First-principles data

Hg4SeTe3 (Pmn21), P substituting for Se, 1 in 4 by DFT-r2SCAN → cell parameter a 9.092 Å, lattice constant b 7.868 Å, c-axis length 7.508 Å, average distance from the dopant site to its 4 nearest neighbors 2.475 Å, relative change in volume per atom -1.278 %